[HSE06-D3(BJ)//r2SCAN+rVV10] β-ZrF4(100) with one additional formula unit of ZrF4, reaction Zr(N2H4)2* + 4 F* → ZrF4(N2H4)2(g) at the added Zr atom (originally bonded to 6 F), 1.54 nm² cell (remark: not checked against measurements; a state may be metastable): desorption energy of the etch product = 3.02 eV
[HSE06-D3(BJ)//r2SCAN+rVV10] bare alpha-Al2O3(0001), reaction AlCl3(NMe3)2* + 3 H* (on O) → Al vacancy holding 3 H + AlCl3(NMe3)2(g) at a top Al atom (originally bonded to 3 O), 1.37 nm² cell (remark: not checked against measurements; a state may be metastable): desorption energy of the etch product = 2.14 eV